DFT results

p-type H–Si₂Ge₁–CH3 compressed by 2% at an areal carrier density of 5×10¹² cm⁻²; VASP (PBE, rigid bands); Stark shift of the gap: -100 meV; capacitance-equivalent thickness: 1.85 nm
LaCCl (C2/m); r²SCAN+rVV10; exfoliation energy: 13.3 meV/Å²
GaAs doped to 10^19.08 cm⁻³ with beryllium, grown at 475 °C in 10^−1 bar of hydrogen with the anion chemical potential a fraction 0.7 of the way from the anion-poor to the anion-rich limit, and subsequently annealed at 475 °C; VASP (PBEsol with hybrid band edges); log10 of the holes per cm³: 19.08; acceptor level: 0.0202 eV; log10 of the compensating charge per cm³: 15.48; supersaturation: -0.128 eV
Cu–0.225 at.% Ti alloy (30 nm grain size, Σ5(310) GBs); PBE activation and segregation energies in a Korhonen-type stress, solute and void model; log10 of the lifetime in hours: 3.03
Ag₂La (Imma); PBE; density: 7.89 g/cm³; cohesive energy: 3.40 eV/atom; states at Fermi level: 0.86 per eV per atom
AlGa₆ScO₁₂ (R3); r2SCAN; density: 5.79 g/cm³; energy above competing phases: 41 meV/atom; cohesive energy: 5.32 eV/atom
Bi₂Pt₃Se₂(110) slab (I2₁3); r2SCAN; surface energy: 0.55 J/m²
Ni₂ScHo₂ (C2/m), hydrogen in an interstitial position; r2SCAN (remark: 4f moments left out); binding energy of one added H atom: 0.90 eV; volume that one added H atom takes up: 0.4 Å³; change of the cell's net moment with one H atom added: 0.00 μB